First-principles data

Formula; Symmetry; Theory; Result
NiMgLiH₆; F-43m, #216; r²SCAN; decomposition energy (negative if stable) 42 meV atom⁻¹
AgVO3; R32; GGA-PBE; computed direct band gap 2.45 eV